Computed values

Calculations on a free-standing (011) film of 8 cation layers cut from polar orthorhombic (Pca21) ZrO2 (polar axis c, with 1 H2O taken up on each face and 1 × (H⁺ taken off on the positive face and H⁺ added on the negative face) per 38 Å² cell) with LDA on r2SCAN+rVV10 geometries (remark: not checked against measurements) yield a surface energy (mean of both faces, relative to the crystal and free H2O at 0 K) of 0.80 J/m2, an energy relative to the bulk monoclinic (P21/c) phase and free H2O at 0 K of 276.8 meV per cation and an energy of the crystal that it was cut from relative to the bulk monoclinic (P21/c) phase of 40.1 meV per cation.
Calculations on a vacuum-separated Hf₀.₅Zr₀.₅O₂ (001) slab containing 6 cation planes and constructed from the tetragonal structure (space group P42/nmc) (indices defined for lattice constants 3.6, 3.6, 5.2 Å, hafnium and zirconium occupying alternate planes, double-sided adsorption with 2 HCl per side in a 26 Å² cell) with LDA on r2SCAN+rVV10 geometries (remark: not checked against measurements) yield a surface energy (mean of both faces, relative to the crystal and free HCl at 0 K) of -0.49 J/m2, an energy relative to the bulk monoclinic (P21/c) phase and free HCl at 0 K of -45.3 meV per cation, an energy of the crystal that it was cut from relative to the bulk monoclinic (P21/c) phase of 84.5 meV per cation and an energy change from the bare film (per HCl taken up, negative if favorable) of -1.752 eV.
With r2SCAN+rVV10, we obtain for an unsupported 8-cation-layer (101) slab cleaved from ferroelectric o-HfO₂ (Pca21) (polar axis: c, cell area: 36 Å², adsorbed H₂O: 4 per face, H⁺ moved from positive to negative face: 1) (remark: not checked against measurements) a surface energy (mean of both faces, relative to the crystal and free H2O at 0 K) of -0.50 J/m2, an energy relative to the bulk monoclinic (P21/c) phase and free H2O at 0 K of -97.1 meV per cation, an energy of the crystal that it was cut from relative to the bulk monoclinic (P21/c) phase of 44.8 meV per cation and an energy change from the bare film (per cell, taking up H2O, negative if favorable) of -13.037 eV.